DFT results

gaseous Zr(OMe)4(NH3)⁺, doublet, cation of: amminetetramethoxozirconium; ωB97X-D3(BJ); largest O-Zr-O angle: 121 degrees
gaseous Zr(NCO)(OMe)3⁻, doublet, anion of: (isocyanato)trimethoxozirconium; ωB97X-D3(BJ); largest O-Zr-O angle: 145 degrees